Formula & System & Functional & Remark & q (E_VBM ≤ E_F ≤ E_CBM, Si0.5Ge0.5) [e] \\
\hline
Si dangling bond (backed by two Si and one Ge) with added O near the interface of SiO2 on Si0.5Ge0.5(001) strained to Si & within Si0.5Ge0.5, 0.8 Å from interface no. 2 & HSE06 hybrid DFT & one site in one model; shallow levels aren't counted; a lower structure may be missing; the passivant also bonds to other atoms & -1 \\